DFT results

Within r²SCAN with HSE06 band edges, strontium-site lithium in cubic double perovskite AlNbO$_6$Sr$_2$ (growth conditions giving the lowest defect formation energy) is found to have a formation energy with the Fermi level at midgap of 0.70 eV.

Nickel vacancy (Va$_{\mathrm{Ni}}$) diffusion in LaMg$_2$Ni$_9$ (space group R$\bar{3}$m, No. 166) (path: the easiest that leads in all three directions) was studied in r²SCAN on a learned potential's paths, where its migration energy for three-dimensional diffusion equals 1.95 eV.

Within r2SCAN, the (100) surface of Sr2CuTeO6 (space group I4/m) (ending in 2 O over Sr2CuTeO2) is found to have an outward relaxation of surface O atoms relative to the slab center of -0.04 Å.

Cadmium-site vanadium in Cd$_4$OS$_3$ (space group Pmn2$_1$, No. 31) (Wyckoff position 2a (0, 0.82, 0.45)) was studied in r²SCAN with HSE06 band edges (remark: further charges may be stable), where its number of unpaired electrons in the +3 charge state equals 0.00, its number of unpaired electrons in the +2 charge state equals 1 and its number of unpaired electrons in the +1 charge state equals 2.